Simulation summary

At the PET-OMat-S (machine-learned potential) level, the copper scandium selenide CuScSe2 (P3m1, no. 156) shows a compression modulus of 70 GPa.
At the DFT-PBEsol level, Sc2AsSb (R-3m) shows a compression modulus of 82 GPa.
According to DFT-r2SCAN, AlTaN2O (P4mm, no. 99) (at p = 10 GPa) has a compression modulus of 133 GPa.
At the DFT-PBEsol level, the yttrium scandium arsenide YSc2As3 (I4/mmm, no. 139) shows a compression modulus of 88 GPa.
According to rVV10, the zirconium niobium tin sulfide Zr2NbSnS8 (P2/m, no. 10) has a compression modulus of 38 GPa.
According to DFT-PBEsol, CaCu (P63/mmc) (on the lattice of SrCu) has a compression modulus of 12 GPa.
According to DFT-PBEsol, the Hf-Fe-Zr compound HfFe4Zr (F-43m, no. 216) (at the lattice parameters of HfFe4Pd) has a compression modulus of 194 GPa.
At the DFT-r2SCAN level, Ce2Rh3Al (R-3m) (remark: doubtful: a missing or small moment may come from starting with too little spin, or none) shows a compression modulus of 139 GPa.